Computed values

compound, case, functional, remark, result
isolated slab with 6 metal-atom layers built from bulk P21/c HfO2 in the (010) orientation, "26 Å² surface cell, 1 × (one O swapped for 2 Cl) on each of the top and bottom faces", r2SCAN+rVV10, not checked against measurements, "change from the bulk in the spacing between cation layers 1 and 2 (counted from the surface, mean of both faces) 3.8 %; change from the bulk in the spacing between cation layers 2 and 3 (counted from the surface, mean of both faces) -0.1 %; change from the bulk in the spacing between cation layers 3 and 4 (counted from the surface, mean of both faces) 0.3 %"
unsupported 6-cation-layer (011) slab cleaved from ferroelectric o-ZrO2 (Pca21), "P along c, 1 F⁻ adsorbed on the P+ surface and 1 F substituting for O on the P− surface per 38 Å²", r2SCAN+rVV10, not checked against measurements, change from the bulk in the spacing between cation layers 1 and 2 (counted from the polarization's positive face) -22.2 %; change from the bulk in the spacing between cation layers 2 and 3 (counted from the polarization's positive face) 11.3 %; change from the bulk in the spacing between cation layers 3 and 4 (counted from the polarization's positive face) -4.0 %; change from the bulk in the spacing between cation layers 4 and 5 (counted from the polarization's positive face) 6.1 %; change from the bulk in the spacing between cation layers 5 and 6 (counted from the polarization's positive face) -10.5 %
unsupported 6-cation-layer (010) slab cleaved from ferroelectric o-Hf0.5Zr0.5O2 (Pca21), "both faces modified, each with 2 × (2 F replacing one O) per 27 Å² cell, Hf and Zr occupying alternate planes, polar along c", r2SCAN+rVV10, not checked against measurements; it may have no barrier to the lower form; only metastable, "change from the bulk in the spacing between cation layers 1 and 2 (counted from the surface, mean of both faces) 9.1 %; change from the bulk in the spacing between cation layers 2 and 3 (counted from the surface, mean of both faces) -1.7 %; change from the bulk in the spacing between cation layers 3 and 4 (counted from the surface, mean of both faces) 2.4 %"
free-standing (10-11) film of 4 cation layers cut from hexagonal (P-3m1) La2O3, "indices defined for lattice constants 3.9, 3.9, 6.1 Å, nothing adsorbed", r2SCAN+rVV10, this method missed its lab check, "change from the bulk in the spacing between cation layers 1 and 2 (counted from the surface, mean of both faces) 0.6 %; change from the bulk in the spacing between cation layers 2 and 3 (counted from the surface, mean of both faces) -2.2 %"
isolated TiO2(110) slab of 3 cation planes built from the α-PbO2-like Pbcn phase, "indices defined for lattice constants 4.5, 5.5, 4.9 Å, nothing adsorbed", r2SCAN+rVV10, this method missed its lab check, "change from the bulk in the spacing between cation layers 1 and 2 (counted from the surface, mean of both faces) -1.2 %"
free-standing wurtzite (P6_3mc) ZnO(0001) slab with 3 cation layers, "2×2 cell (36 Å²), adsorbed ion pairs at 2 per cell, F⁻ on the positive face, H⁺ on the negative face", r2SCAN+rVV10, not checked against measurements, change from the bulk in the spacing between cation layers 1 and 2 (counted from the polarization's positive face) 0.0 %; change from the bulk in the spacing between cation layers 2 and 3 (counted from the polarization's positive face) 0.3 %
unsupported slab model of β-Ga2O3(010) built from 10 cation layers of the C2/m crystal, "indices defined for lattice constants 12.2, 3.0, 5.8 Å, nothing adsorbed", r2SCAN+rVV10, this method missed its lab check, "change from the bulk in the spacing between cation layers 1 and 2 (counted from the surface, mean of both faces) 14.3 %; change from the bulk in the spacing between cation layers 2 and 3 (counted from the surface, mean of both faces) -3.2 %; change from the bulk in the spacing between cation layers 3 and 4 (counted from the surface, mean of both faces) 2.1 %; change from the bulk in the spacing between cation layers 4 and 5 (counted from the surface, mean of both faces) -1.3 %; change from the bulk in the spacing between cation layers 5 and 6 (counted from the surface, mean of both faces) 1.0 %"
6-cation-layer free-standing (100) slab of C2/m θ-Al2O3, "2×1 slab with H2O adsorbed on both sides, 1 per 33 Å² on each, indexed to a 11.8 × 2.9 × 5.6 Å cell", r2SCAN+rVV10, not checked against measurements, "change from the bulk in the spacing between cation layers 1 and 2 (counted from the surface, mean of both faces) 0.0 %; change from the bulk in the spacing between cation layers 2 and 3 (counted from the surface, mean of both faces) -0.6 %; change from the bulk in the spacing between cation layers 3 and 4 (counted from the surface, mean of both faces) 0.0 %"
a free-standing (0001) film of 6 cation layers cut from wurtzite (P63mc) AlN, bare, r2SCAN+rVV10, this method missed its lab check; it may have no barrier to the lower form; only metastable, change from the bulk in the spacing between cation layers 1 and 2 (counted from the polarization's positive face) 0.2 %; change from the bulk in the spacing between cation layers 2 and 3 (counted from the polarization's positive face) -1.6 %; change from the bulk in the spacing between cation layers 3 and 4 (counted from the polarization's positive face) -1.6 %; change from the bulk in the spacing between cation layers 4 and 5 (counted from the polarization's positive face) -1.4 %; change from the bulk in the spacing between cation layers 5 and 6 (counted from the polarization's positive face) -1.8 %
"free-standing SnO2 in the rutile structure (P42/mnm, (110) slab, thickness = 5 cation layers)", clean surface, r2SCAN+rVV10, this method missed its lab check, "change from the bulk in the spacing between cation layers 1 and 2 (counted from the surface, mean of both faces) 1.3 %; change from the bulk in the spacing between cation layers 2 and 3 (counted from the surface, mean of both faces) 0.0 %"
unsupported (210) nanosheet of 16 cation layers taken from cubic rock-salt MgO (Fm-3m), "2×1 supercell, 2 H2O adsorbed on each surface per 39 Å² cell", r2SCAN+rVV10, not checked against measurements, "change from the bulk in the spacing between cation layers 1 and 2 (counted from the surface, mean of both faces) -23.9 %; change from the bulk in the spacing between cation layers 2 and 3 (counted from the surface, mean of both faces) 15.0 %; change from the bulk in the spacing between cation layers 3 and 4 (counted from the surface, mean of both faces) -1.7 %; change from the bulk in the spacing between cation layers 4 and 5 (counted from the surface, mean of both faces) -1.2 %; change from the bulk in the spacing between cation layers 5 and 6 (counted from the surface, mean of both faces) 0.2 %; change from the bulk in the spacing between cation layers 6 and 7 (counted from the surface, mean of both faces) 0.8 %"